DFT results

According to HSE06, ordered Cs₀.₅Rb₀.₅BrF₆ (#166) has a volume of 18.4 A^3/atom.
At the SOGGA level, a Rh₂NiGe(110) slab (#225) (4.2 Å thin film) shows a density of electronic states g(E) within roughly 0.2 eV on either side of the Fermi level of 1.415 states/eV per atom and a maximum site-projected spin moment of 0.826 μB.
According to r²SCAN, RuCuZn₂ (#12) has a density of electronic states g(E) within roughly 0.4 eV on either side of the Fermi level of 0.529 states/eV per atom.
According to mBEEF, a Pd₄Te(100) slab (#43) (9.6 Å thin film) (remark: doubtful: it includes the strain energy of another functional's geometry) has a surface energy per unit area of 0.82 J m-2.
According to r²SCAN, ZrHf₃TaCo (#44) has a net magnetization of 0.12 μ_B/atom.
According to r²SCAN, Sc₆ON₄ (#12) has a polycrystalline transverse sound velocity of 5.625 km/s and an elastic Debye temperature θD of 797.5 K.
According to N12, Hf₂Zr₄S₃ (#2) has a density of electronic states g(E) within roughly 0.4 eV on either side of the Fermi level of 0.470 states/eV per atom and a mixing enthalpy with respect to P3̄m1 Zr₂S and P3̄m1 Hf₂S of 2.223 meV atom⁻¹.
At the LDA level, the point defect Mg_Ta in trirutile Ta₂VO₆ (1/8 substitution) (remark: not the ground state) shows a net spin magnetization integrated over the cell of 9 μB and a maximum site-projected spin moment of 1.903 μB.